Simulation summary

Formula, System, Theory, Remark, "ΔE_B(O 1s, initial state) with respect to the pristine-film O average [eV]", "Initial-state contribution to the O 1s binding energy shift, referenced to the same atom with no defect present [eV]"
glassy InGaZnO4, "O atom (bonded to 1 In and 2 Ga; to 2 In and 2 Ga without the defect; 2.82 Å from the defect) at an O vacancy holding one H (charge -1; as H on metal; the missing O was bonded to 3 In and 1 Zn; nearest metals Zn at 1.6 Å, In at 2.0 Å, In at 2.3 Å, In at 2.5 Å and Ga at 3.6 Å)", r2SCAN, "not checked against measurements; a learned potential made the glass; metals trap two of the electrons, and in HSE06 such forms are almost never as stable as charge +1; without the cell's charged background, about 0.2 eV higher per unit of positive charge; with the core hole its sign may differ", -0.09, -0.23